DFT results

According to an NMR calculation (GIPAW in PBEsol), wurtzite-derived magnesium germanium nitride (element: Mg) has a largest span of ²⁵Mg's shielding of 25.2 ppm.